Computed values

Formula; Space group; Functional; Threshold energy for strong absorption (10 per micrometer) [eV]; Spectral reflectance at 589 nm [%]; RI at 589 nm; 589 nm extinction coefficient; RI at 193 nm; 193 nm extinction coefficient
KSc2NbO6; R3; TASK; 4.738; 11.51; 2.027; 0.000; 2.439; 0.941